{"compound": "CrBiSe3", "space_group": "P21/m", "system": "at 300 K", "method": "r²SCAN+rVV10", "median phonon group velocity (heat-carrying modes, κ_max direction) [km/s]": 1.5, "median phonon lifetime (heat-carrying modes, κ_max direction) [ps]": 30}